We ran PBE+D3(BJ) on PtS2 (P-3m1) and found that its arithmetic mean of the Voigt and Reuss shear moduli is 49.32 GPa, its E_Hill is 116.7 GPa, its second-order elastic constant C11 is 231.3 GPa, its second-order elastic constant C12 is 65.22 GPa, its second-order elastic constant C13 is 31.72 GPa and its second-order elastic constant C33 is 38.69 GPa.
We ran r²SCAN on Cu2InGaO4 (P-3m1) and found that its arithmetic mean of the Voigt and Reuss shear moduli is 46.73 GPa, its E_Hill is 127.2 GPa, its second-order elastic constant C11 is 200.8 GPa, its second-order elastic constant C12 is 92.09 GPa and its second-order elastic constant C13 is 111.2 GPa.
We ran PET-OMAD-S (machine-learned potential) on Be2Pd3 (Fmmm, orthorhombic) and found that its arithmetic mean of the Voigt and Reuss shear moduli is 77.34 GPa, its E_Hill is 202.6 GPa, its highest Γ-point phonon frequency of the simulation cell is 469.4 cm-1, its Poisson's ratio ν_H in the Hill approximation is 0.310, its polycrystalline longitudinal sound velocity is 5.407 km s⁻¹ and its transverse elastic wave velocity in the polycrystal is 2.839 km s⁻¹.
When AlAsBN (P-6m2, hexagonal) is calculated with PET-OMat-S+D3(BJ) (machine-learned potential), the arithmetic mean of the Voigt and Reuss shear moduli is 39.41 GPa, the E_Hill is 100.4 GPa, the second-order elastic constant C11 is 382.9 GPa, the second-order elastic constant C12 is 144.4 GPa, the second-order elastic constant C13 is 3.86 GPa and the second-order elastic constant C33 is 28.15 GPa.
We ran MACE-MPA-0 (machine-learned potential) on Al7Pt (Pmmm, orthorhombic) and found that its arithmetic mean of the Voigt and Reuss shear moduli is 27.64 GPa and its E_Hill is 76.10 GPa.
We ran PBEsol on CdMgO3Zn (P3m1, trigonal) and found that its arithmetic mean of the Voigt and Reuss shear moduli is 67.02 GPa, its E_Hill is 176.6 GPa, its second-order elastic constant C11 is 251.6 GPa, its second-order elastic constant C12 is 116.1 GPa and its second-order elastic constant C13 is 108.3 GPa.
We ran PET-MAD-S 1.6 (machine-learned potential) on Au2CuSn (P4mm, tetragonal) and found that its arithmetic mean of the Voigt and Reuss shear moduli is 15.55 GPa, its E_Hill is 44.28 GPa, its Poisson's ratio ν_H in the Hill approximation is 0.424, its polycrystalline longitudinal sound velocity is 2.965 km s⁻¹, its transverse elastic wave velocity in the polycrystal is 1.078 km s⁻¹ and its Debye temperature from elastic wave velocities is 139.4 K.
We ran SevenNet-0 (machine-learned potential) on MgS6Zn5 (R3, rhombohedral) and found that its arithmetic mean of the Voigt and Reuss shear moduli is 27.89 GPa, its E_Hill is 73.44 GPa, its second-order elastic constant C11 is 107.9 GPa, its second-order elastic constant C12 is 52.21 GPa, its second-order elastic constant C13 is 42.56 GPa and its second-order elastic constant C33 is 111.1 GPa.